Calculated properties

Compound & Space group & Case & Functional & Cubic forces at classical thermal displacements percent of harmonic & Four phonon percent of heat carrying phonons scattering & Tunnelling percent of conductivity \\
\hline
FeF4 & P21/c & at 300 K & r2SCAN+U+rVV10 & 18 & 18 & 14 \\